With optB88-vdW//r2SCAN+rVV10, we obtain for HfCl4 adsorbed on a full inhibitor layer of butylphosphonic acid (bound by BuPO3H2 → PC4H10O3* + ½ H2; 5.9 per nm²) on bare Mo(110) (1.54 nm² cell) (remark: not checked against measurements) a non-dissociative adsorption energy (negative if bound) of -0.48 eV.

With HSE06 ΔSCF on r2SCAN geometries, we obtain for a random atom in amorphous InGaZnO4 of low density (5.53 g/cm³) (defect-free) (remark: not checked against measurements; a learned potential made the glass) a ΔE_B(O 1s) averaged over the 4 sites with a first coordination shell of 1 Ga and 3 Zn, measured from the mean O value in the film without defects of 0.17 eV, a ΔE_B(O 1s) averaged over the 4 sites with a first coordination shell of 2 In and 1 Ga, measured from the mean O value in the film without defects of -0.07 eV, an average O 1s binding energy shift of the 5 O atoms coordinated by 2 In, 1 Ga and 1 Zn, with respect to the O average in the defect-free film of 0.17 eV, a ΔE_B(O 1s) averaged over the 5 sites with a first coordination shell of 2 In and 2 Zn, measured from the mean O value in the film without defects of -0.26 eV, a ΔE_B(O 1s) relative to the O average in the defect-free film (mean of the 4 sites coordinated to 4 In) of -0.08 eV and a ΔE_B(O 1s) averaged over the 6 sites with a first coordination shell of 1 In and 2 Ga, measured from the mean O value in the film without defects of 0.15 eV.

Calculations on *Ru(C2H4)F4 → *RuF4 + *C2H4 on the Al-terminated (100) facet of RuAl with rev-vdW-DF2 (remark: this method puts whole depositions too far uphill) yield a ΔE_r (each adsorbed species calculated separately) of 0.26 eV.

Calculations on the etch step (*Si)2(*SiCl)GeCl + HCl(g) → (*Si)(*SiCl)GeCl2 + *SiH (HCl breaking the Ge-Si back bond; Ge in place of the reacting Si atom) on Si(100)-(2×1), with one Cl on each dimer atom (1.18 nm² cell) with RPBE//r2SCAN+rVV10 (remark: not checked against measurements) yield a reactant adsorption energy before reaction (negative means binding) of 0.05 eV and a reaction energy relative to the separated reactants of 1.21 eV.

With r2SCAN+rVV10, we obtain for HF adsorbed on GaN(10-10) with one NH2 on each top Ga and one H on each top N (1.01 intact molecules per nm²) (remark: not checked against measurements; at best metastable, as a reacted form is lower in r2SCAN+rVV10) an energy of adsorption, negative when adsorption is favorable of -0.65 eV.

With r2SCAN+rVV10, we obtain for the BF3 adsorption complex on Si0.5Ge0.5(100)-(2x1) at an hydrogen coverage of one atom per dimer atom (0.82 intact molecules per nm²) (remark: one random arrangement of the alloy) a surface distortion energy of 0.00 eV, an E_def(adsorbate) of 0.01 eV, an interaction energy of adsorbate and substrate frozen in their adsorbed geometries of -0.24 eV, a nonlocal correlation contribution to the adsorption energy (dispersion) of -0.14 eV, a ΔZPE_ads of 0.01 eV and a highest-frequency harmonic mode of the adsorbate of 1453 1/cm.

Calculations on the reaction Ru(PhEt)* + O* → Ru(cyclo[C(CHCH3)CHCHCHCHCH])* + OH* on Ru(10-11) (PhEt: ethylbenzene) with optB88-vdW//rev-vdW-DF2 (remark: the same calculation in rev-vdW-DF2 missed its lab check; the barrier may be too low, as DFT didn't follow the whole path) yield an activation barrier with respect to the separately adsorbed reactants of 1.23 eV.

Calculations on an O atom (bonded to 1 In, 1 Ga and 1 Zn at 1.81 to 2.19 Å) in amorphous In-Ga-Zn-O (In:Ga:Zn = 5:1:6) (sample 1, generated by quenching, no defect introduced) with LAK on r2SCAN geometries (remark: such values missed their lab check; a learned potential made the glass) yield a ¹⁷O C_Q of 4.48 MHz.

With r²SCAN, we obtain for a Ga atom (bonded to 5 O at 1.89 to 2.02 Å) in amorphous In-Ga-Zn-O (In:Ga:Zn = 1:2:1) (sample 1, generated by quenching, no defect introduced) (remark: such values missed their lab check; a learned potential made the glass) a ⁷¹Ga quadrupolar coupling constant C_Q of 14.8 MHz and an asymmetry parameter η of the electric field gradient tensor of 0.34.

Calculations on gaseous CH2CH2CHO with ωB97M-V//ωB97X-D3(BJ) (remark: not checked against measurements; DFT may falsely share the charge between the ion's pieces) yield an adiabatic ionization energy (the cation is much stretched) of 8.08 eV.

With scalar-relativistic r2SCAN, we obtain for the helium–cadmium neutral-atom pair in isolation (lowest state found, impact parameter b = 0, vs. E_cm) (remark: not checked against measurements) a distance of closest approach r_0 at E = 1 eV of 1.932 Å, a distance of closest approach r_0 at E = 3 eV of 1.548 Å, a distance of closest approach r_0 at E = 10 eV of 1.198 Å, a distance of closest approach r_0 at E = 30 eV of 0.924 Å, a distance of closest approach r_0 at E = 100 eV of 0.649 Å and a distance of closest approach r_0 at E = 300 eV of 0.4486 Å.

With transition-state theory on HSE06-D3(BJ)//r2SCAN+rVV10, we obtain for the reaction HfCl4 → HfCl3* + Cl* at a full inhibitor layer of butanethiol (bound by BuSH + OH* → C4H9S* + H2O; 3.3 per nm²), less one molecule per cell, on non-crystalline HfO2 with 6.7 surface OH groups per square nanometer (1.19 nm² supercell, gas pressure 10 Pa) (remark: not checked against measurements; one patch of a glass that a learned potential made; with estimated vibrations) a log10 of the rate constant from the adsorbed state in s⁻¹ at 250 °C of 3.4.